DFT results

TiCuAl (space group P3m1) | LDA (remark: doubtful: it includes the strain energy of another functional's geometry) | energy of formation: -0.04 eV/atom
GeBi2S2Te2 (space group R3m, No. 160), two-dimensional crystal, 1 layer | r2SCAN+rVV10 (remark: doubtful: it includes the strain energy of another functional's geometry) | energy of formation: -0.25 eV/atom